Calculations on an ordered monolayer of the sulfonic acid C12H26O3S (R-SO3H → RSO3* + H*, R = dodecyl, H* on a surface anion) on clean alpha-Al2O3 (0001) (molecular coverage 3.41 nm⁻², 2 per periodic cell) with r2SCAN+rVV10 on rev-vdW-DF2 geometries (remark: not checked against measurements) yield a reaction energy per molecule (from the uncoated surface and the gas, negative if favourable) of -3.96 eV. Calculations on wurtzite Ga0.75Sc0.25N with 4.17% In on the cation sublattice (zero pressure, one Ga34Sc12In2N48 SQS) with DFT-PBEsol (remark: not checked against measurements) yield a static permittivity perpendicular to c (at fixed strain) of 11.10 and a static permittivity along c (at fixed strain) of 13.31. Calculations on the reaction O-[C5H13O2Si]* + Hf(NMe2)4 → O-Hf(NMe2)3* + [C5H13O2Si]NMe2 (Hf(NMe2)4 = tetrakis(dimethylamido)hafnium) at a full inhibitor layer of trimethoxy(propyl)silane (bound by Si(nPr)(OMe)3 + H* → SiC5H13O2* + CH4O; 2.0 per nm²), less one molecule per cell, on a-WO3 with 4.1 OH/nm² (W native oxide model) (in-plane cell area 1.46 nm², pressure of the gas 10 Pa) with transition-state theory on HSE06-D3(BJ)//r2SCAN+rVV10 (remark: not checked against measurements; from a constrained structure, not a true saddle; one patch of a glass that a learned potential made; the separated products may be too high; with estimated vibrations) yield a log10 of the net rate per site in s⁻¹, ignoring competing reactions (150 °C) of -14.5, a log10 of the net rate per site in s⁻¹, ignoring competing reactions (250 °C) of -12.8 and a log10 of the net rate per site in s⁻¹, ignoring competing reactions (350 °C) of -11.6. With hybrid DFT (HSE06), we obtain for P21/c HfO2 with 6.25% of the cations replaced by Mg, charge-balanced by O vacancies at 3.12% site concentration (zero pressure, one Hf30Mg2O62 SQS) (remark: not checked against measurements) a mean optical permittivity of 4.15. Calculations on NiScSn [Pnma, #62] (r2SCAN-relaxed structure, b < a < c) with DFT-PBEsol yield a mean Fermi velocity of 4.36 ×10⁵ m/s. With ωB97M-V//r2SCAN+rVV10, we obtain for aniline adsorbed on a-Si2N2O with mixed termination (1.7 NH2 + 3.4 OH + 3.4 NH per nm²) (1.18 nm² supercell) (remark: not checked against measurements; one patch of a glass that a learned potential made; the slab has a lower form) a molecular adsorption energy (negative if bound) of -0.84 eV. With r2SCAN+rVV10, we obtain for Cu/TaC(100) (single adatom, bare surface) (remark: this method missed its lab check on metal adatoms) an adsorption energy from the free atom (negative if bound) of -2.527 eV. Calculations on Ag at the bcc Mo Σ3(110) twist grain boundary (on the most open Mo site of the GB, 1 solute/0.84 nm²) with DFT (r2SCAN) (remark: this method missed its lab check) yield a segregation energy from a substitutional site in bulk Mo (negative if bound) of -0.18 eV. With PBE0-D3(BJ) on r2SCAN+rVV10 geometries, we obtain for one Ar atom in amorphous Si:H at 10 at.% H concentration (cell composition H12Si108) (lowest-energy interstitial site of one cell, centre 2.31 Å from the nearest pristine host atom, shortest contact with the host Ar···H 2.47 Å) (remark: not checked against measurements; a learned potential made the glass) a solution energy (from the free gas, negative if bound) of 0.05 eV. With ωB97M(2)//PBE0-D3(BJ), we obtain for the gas-phase reaction CoCp2 + NH3 → CoCp(NH2) + CpH (remark: not checked against measurements; the saddle lies below the separated products; a ground state's spin is unsure; the products need a change of spin; the barrier from the reactants' complex may be much higher) an activation enthalpy at 298 K (one step, from separated reactants) of 171.3 kJ/mol. With scalar-relativistic r2SCAN, we obtain for an isolated system of one neutral lithium atom and one neutral tungsten atom (projectile: W, target: Li at rest, energy: lab frame, scattering: classical, potential: repulsive part, state: lowest found) (remark: not checked against measurements) a nuclear stopping cross section (at 2749 eV) of 406 eV Å², a nuclear stopping cross section (at 8247 eV) of 657 eV Å², a nuclear stopping cross section (at 27490 eV) of 994 eV Å² and a nuclear stopping cross section (at 82470 eV) of 1260 eV Å². With transition-state theory on optB88-vdW//r2SCAN+rVV10 (no better than guessing on published processes), we obtain for the initial uptake of tricarbonyl(trimethylenemethane)ruthenium after the inhibitor aniline (100 Pa; a layer with a one-molecule gap in each cell wherever it stays) on pristine Ru(0001) compared to a-SiO2 with a surface OH density of 4.1 per nm² (P_prec = 10 Pa) (remark: r2SCAN+rVV10 missed its lab check on sticking probabilities; first steps on ideal surfaces, not a film's selectivity; one patch of a glass that a learned potential made; the limits are for a further step that takes 1 s or no time; the reference surface relaxed to a lower form; the slab has a lower form; this approach missed its lab check on selectivity; uptake on Ru(0001) may be too high) a lower limit of log10 of the uptake rate on Ru(0001) over that on SiO2 (250 °C) of 4.7, a lower limit of log10 of the uptake rate on Ru(0001) over that on SiO2 (350 °C) of 4.8, a upper limit of log10 of the uptake rate on Ru(0001) over that on SiO2 (250 °C) of 6.9 and a upper limit of log10 of the uptake rate on Ru(0001) over that on SiO2 (350 °C) of 8.7. Calculations on polar orthorhombic (Pca21) HfO2 with Y on 6.25% of the cation sites and compensating vacancies on 1.56% of the O sites, with the dopants filling adjacent cation planes in turn, normal to the polar phase's c axis (stress-free, Hf30Y2O63 cell) with DFT (LDA) (remark: not checked against measurements) yield a Hill bulk modulus of 231 GPa and a Hill shear modulus of 111 GPa. With r2SCAN+rVV10, we obtain for the reaction HfCl4 → HfCl3* + Cl* on pristine Co(0001) (0.84 nm² supercell) (remark: not checked against measurements) a reaction energy (from the separated reactants to the adsorbed products) of -2.23 eV. Calculations on an O atom (bonded to 3 Ga; 2.86 Å from the defect) at an O vacancy (charge 0; the missing O was bonded to 1 In and 1 Ga; nearest metals Ga at 1.6 Å, In at 1.7 Å, Ga at 2.8 Å, Zn at 3.0 Å and Ga at 3.7 Å) in amorphous In-Ga-Zn oxide (In:Ga:Zn = 1:4:1) with DFT (r2SCAN) (remark: such values missed their lab check; a learned potential made the glass) yield a quadrupole coupling C_Q of ¹⁷O of 5.39 MHz and a field-gradient asymmetry η of 0.42. Calculations on Pt migration by the vacancy mechanism in HfN [Fm-3m] (on N's site, paired with a vacancy of N) with PBEsol on r2SCAN geometries (remark: not checked against measurements) yield a solute-vacancy binding energy (positive if they attract) of 0.03 eV. Calculations on atomic Cl adsorbed on Al-terminated θ-CuAl2(001) precovered with 21.9 Cu per nm² (surface cell area 1.46 nm²) with r2SCAN+rVV10//rev-vdW-DF2 (remark: the same calculation in rev-vdW-DF2 missed its lab check on clean surfaces; the surface itself rearranges; the layer rearranges into a lower form than its reference; the layer has a lower arrangement that the search missed; the layer is metastable) yield an adsorption energy (negative if bound) of -4.18 eV and a change in adsorption energy from the clean surface (positive if weaker) of -0.27 eV. Calculations on the aqueous cleavage of the Si-O bond of Si(CH3)3-OSi(OH)3 (a cluster model of a silylated oxide or low-k film) by water (helped by NH4⁺) (direct mechanism with no adduct intermediate, 3 additional explicit waters, etchant concentration 1 mol/L) with B3LYP-D4/C-PCM (remark: this method missed its lab check) yield a Gibbs energy rise at 25 °C (between the two points that set ωB97M-V's barrier) of 135.1 kJ/mol. Calculations on the transition state of the gas-phase protolysis MoH2Cp2 + HCl → MoHCp2Cl + H2 (singlet-state reaction) with ωB97X-D3(BJ) yield a magnitude of the imaginary frequency of 626 cm-1, a Mo-H distance (additional bond between the two reactants) of 2.39 Å, a Mo-H Mayer bond order (additional bond between the two reactants) of 0.16 and a total Hirshfeld charge on the first reactant's atoms of 0.56 e. Calculations on Mo on Sn's site in rutile SnO2 [P42/mnm] (charge +2) with DFT (r2SCAN) (remark: such values missed their lab check, which had only other elements) yield an initial-state Sn 3d binding-energy shift from the perfect crystal (mean over 2 atoms 3.2 Å from the defect's centre) of 1.06 eV and an initial-state Sn 3d binding-energy shift from the perfect crystal (mean over 3 atoms 3.7 Å from the defect's centre) of 0.68 eV. With r2SCAN ΔSCF, we obtain for a Zn atom (with a share of the trapped electrons; neighbours O at 1.99, 2.02 and 2.29 Å; nearest metal Ga at 2.51 Å; 1.57 Å from the defect) at an O vacancy (charge 0; the missing O was bonded to 2 Ga and 1 Zn; nearest metals Zn at 1.6 Å, Ga at 1.6 Å, Ga at 2.7 Å, Zn at 3.7 Å and Ga at 3.7 Å) in amorphous Ga-Zn oxide (Ga:Zn = 1:1) (remark: not checked against measurements; a learned potential made the glass) a core-level Zn 2p binding-energy shift (relative to its element's mean in the defect-free film) of -0.01 eV. Calculations on an N atom (bonded to 2 C and Si; accepting an H bond from O) of intact adsorbed SiH3(NiPr2) on hydroxylated m-HfO2(-111) with terminal and bridging OH coverages of 2.3 and 2.3 nm⁻² (areal coverage of 0.76 per square nanometer) with r2SCAN on r2SCAN+rVV10 geometries yield a Bader charge of N (ground state) of -1.50 e, a Bader charge of N (with the core hole, counting its charge) of -1.32 e and an adsorbate's gain of Bader electrons with the core hole (which overstates the charge transfer) of 0.20. Calculations on Pt in place of one Mo atom 0.6 Å below the Si-terminated Mo3Si(110) surface with RPBE on rescaled rev-vdW-DF2 geometries (remark: the same calculation in rev-vdW-DF2 missed its lab check on pure metals) yield a substitution energy (Pt taken from solid Pt, Mo returned to solid Mo) of -0.33 eV and a segregation energy (from the like site 4.1 Å deep, negative if this site is favored) of -1.40 eV. With HISS + transition-state theory with r2SCAN prefactors, we obtain for a-In-Ga-Zn-O (In:Ga:Zn = 1:3:6) containing an H_i defect (structure 1, 154 atoms per cell) (remark: a learned potential made the glass; the activation energy is too high, to judge by measurements) a log10 of the defect's diffusivity in cm²/s (at 100 °C, Fermi level at the conduction band minimum, with trapping at charge -1) of -19.4, a log10 of the defect's diffusivity in cm²/s (at 200 °C, Fermi level at the conduction band minimum, with trapping at charge -1) of -15.6, a log10 of the defect's diffusivity in cm²/s (at 300 °C, Fermi level at the conduction band minimum, with trapping at charge -1) of -13.1 and a log10 of the defect's diffusivity in cm²/s (at 400 °C, Fermi level at the conduction band minimum, with trapping at charge -1) of -11.4. Calculations on the reaction Rh(C2H4)2(acac)* + O* → Rh(C2H4)2* + CH3C(O)2CHC(CH3)O* on Rh(111) (acac: acetylacetonate) with RPBE//rev-vdW-DF2 (remark: only an estimate, as no saddle converged) yield an activation barrier from the separately adsorbed reactants of 1.28 eV. With r2SCAN ΔSCF on r2SCAN+rVV10 geometries, we obtain for an O atom (bonded to 2 Si of the surface) of reacted H2O2 (split into H2O (with no bond to the surface) and O (on Si)) on Si(100)-(2×1):Cl with Cl–Si–Si–Cl dimers (areal coverage of 0.85 per square nanometer) (remark: not checked against measurements; other products may be lower) a core-level O 1s binding-energy shift (relative to O bonded to H and O in gaseous H2O2) of -3.86 eV, an initial-state part of the O 1s shift (relative to O bonded to H and O in gaseous H2O2) of -0.33 eV and a final-state (screening) part of the O 1s shift (relative to O bonded to H and O in gaseous H2O2) of -3.53 eV. With B3LYP-D4/C-PCM, we obtain for the SiGe model cluster SiH(GeH3)(OH)-GeH3 at the third transition state of its silicon–germanium bond cleavage by HF in aqueous medium (3 further explicit waters, etchant at 1 mol/L, associative path; at this point: 2 H transfers) a Si-Ge distance (bond to the leaving group) of 4.224 Å and a magnitude of the imaginary frequency of 1080 cm-1. Calculations on the etch reaction PdCl2(s) + Hacac(g) → PdCl(acac)(g) + HCl(g) of bulk PdCl2 [Pnnm] with rev-vdW-DF2//r2SCAN+rVV10 (remark: only r2SCAN+rVV10 has a lab check's verdict) yield an overall reaction energy per atom removed of 2.16 eV. With rev-vdW-DF2 on r2SCAN+rVV10 geometries, we obtain for the reaction Si-O + H2S → Si-SH + H-O of one molecule with one Si-O bond in organosilicate glass (SiCOH) with two methyl groups to three Si (modelled as Si27C18O45H54) (at one 1.63 Å bond picked for a low transition state, with the attacked Si bonded to 3 O and 1 C, and the leaving O to 2 Si at an angle of 140° to the bond) (remark: barely checked against measurements; the glass is a bond-switching model; probably about 0.2 eV too low, to judge by coupled cluster on molecules) a transition-state energy (relative to the free gas and the empty glass) of 1.32 eV and an activation barrier (from the molecule's lowest state beside the bond) of 1.66 eV. With DFT-PBEsol, we obtain for wurtzite Zn0.67Mg0.33O with 8.33% Be on the cation sublattice (stress-free, one Zn28Mg16Be4O48 SQS, homogeneous ferroelectric reversal along the path through the layered-hexagonal nonpolar reference) (remark: not checked against measurements) a switching barrier of 82.0 meV per formula unit, an energy of the reversed state relative to the start, with the dopants left in place of -1.2 meV per formula unit and a spontaneous polarization (half the charge switched along c) of 84.5 μC/cm². Calculations on gaseous TaCl3(OtBu)⁻ (singlet, anion of: (tert-butoxo)trichlorotantalum) with r2SCAN-D4//ωB97X-D3(BJ) yield an electronic energy of the triplet relative to the singlet of 0.17 eV. With PBE0-D3(BJ)/SMD//B3LYP-D4 with 12 explicit outer waters, we obtain for [MoO2(OH)2(H2O)](aq) + C2H2O4(aq) = [MoO2(C2O4)(H2O)2](aq) + H2O (ligand, in any protonation state: oxalate) (remark: not checked against measurements, and ωB97M-V/SMD's mean absolute error on binding constants is 1.8 log units) a log10 of the equilibrium constant at 25 °C of 4.8.